Task: estimate the r2SCAN meta-GGA result for Ni3Ir8 (C2/m).
Answer: elastic constant (C11) 567 GPa, elastic constant (C12) 236 GPa, elastic constant (C13) 191 GPa, elastic constant (C22) 465 GPa, elastic constant (C23) 248 GPa and elastic constant (C33) 552 GPa

Task: estimate the r2SCAN meta-GGA result for Pd2P2O7 (C2/c).
Answer: elastic constant (C46) 23.4 GPa

Task: estimate the r2SCAN meta-GGA result for Pd2AgZn (P4/mmm).
Answer: elastic constant (C11) 196 GPa, elastic constant (C12) 105 GPa, elastic constant (C13) 135 GPa, elastic constant (C33) 166 GPa, elastic constant (C44) 78.3 GPa and elastic constant (C66) 60.2 GPa

Q: What does r2SCAN+U+rVV10 give for TlFe2Br8 (C2/m)?
A: The elastic constant (C46) is -1.3 GPa.

Q: What does r2SCAN meta-GGA give for platinum monoboride (P-3m1)?
A: The elastic constant (C11) is 282 GPa, the elastic constant (C12) is 180 GPa, the elastic constant (C13) is 143 GPa, the elastic constant (C33) is 433 GPa, the elastic constant (C44) is 68.9 GPa and the elastic constant (C14) is 13.4 GPa.

Task: estimate the r2SCAN+rVV10 result for C8H9N3O2 (P-1).
Answer: elastic constant (C44) 11.9 GPa, elastic constant (C55) 4.4 GPa, elastic constant (C66) 7.6 GPa, elastic constant (C14) -1.5 GPa, elastic constant (C15) 0.2 GPa and elastic constant (C16) -1.3 GPa

Q: What does r2SCAN+rVV10 give for β-selenium dioxide (Pmc2_1)?
A: The elastic constant (C11) is 148 GPa, the elastic constant (C12) is 13.7 GPa, the elastic constant (C13) is 7.9 GPa, the elastic constant (C22) is 53.6 GPa, the elastic constant (C23) is 22.5 GPa and the elastic constant (C33) is 30.5 GPa.

Task: estimate the r2SCAN meta-GGA result for Nb11Ru (Immm).
Answer: elastic constant (C11) 229 GPa, elastic constant (C12) 133 GPa, elastic constant (C13) 191 GPa, elastic constant (C22) 282 GPa, elastic constant (C23) 141 GPa and elastic constant (C33) 238 GPa

Task: estimate the r2SCAN meta-GGA result for PrSbO4 (P2_1/c).
Answer: elastic constant (C44) 111 GPa, elastic constant (C55) 54.8 GPa, elastic constant (C66) 3.9 GPa, elastic constant (C15) 1.9 GPa, elastic constant (C25) 7.2 GPa and elastic constant (C35) -7.1 GPa

Task: estimate the r2SCAN meta-GGA result for Co2AlSi (Fm-3m).
Answer: elastic constant (C11) 348 GPa, elastic constant (C12) 159 GPa and elastic constant (C44) 146 GPa

Task: estimate the r2SCAN+U result for MnTaO4 (P-1).
Answer: elastic constant (C45) -1.1 GPa, elastic constant (C46) 4.3 GPa and elastic constant (C56) 4.2 GPa

Q: What does r2SCAN meta-GGA give for LuBiO3 (Pnma)?
A: The elastic constant (C11) is 235 GPa, the elastic constant (C12) is 85.3 GPa, the elastic constant (C13) is 95.2 GPa, the elastic constant (C22) is 208 GPa, the elastic constant (C23) is 101 GPa and the elastic constant (C33) is 224 GPa.